HfAg2 (I4/mmm)
functional: DFT (r2SCAN)
remark: the magnetic order is undecided
maximum local magnetic moment: 0.19 μB
spontaneous magnetization: 0.07 T
magnitude of the spin polarisation of the Fermi-level density of states: 4 %
energetic preference for ferromagnetism over the lowest-lying alternative ordering: 0.0 meV per magnetic atom